Calculations on MgLaAgGa2 (I-4m2, no. 119) with optB88-vdW yield an E_f of -0.47 eV atom⁻¹. With PBEsol, we obtain for TaCo3 (R-3m) an E_f of -0.28 eV atom⁻¹. With MACE-MPA-0 (machine-learned potential), we obtain for Ca3ZnTaNbO9 (P3m1, no. 156) an E_f of -2.81 eV atom⁻¹. Calculations on TlPbCl3 (Pnma, no. 62) with r²SCAN yield an E_f of -1.31 eV atom⁻¹. Calculations on HfPdCo (I4mm) with PET-OMat-S (machine-learned potential) yield an E_f of -0.40 eV atom⁻¹. With HSE06, we obtain for IrCu5 (P4/mmm, no. 123) an E_f of 0.10 eV atom⁻¹. With r²SCAN, we obtain for Cs2HAuCl6 (I4/mmm, no. 139) an E_f of -1.29 eV atom⁻¹. With r2SCAN+D3(BJ), we obtain for Al2PAs (P4/mmm) an E_f of -0.32 eV atom⁻¹.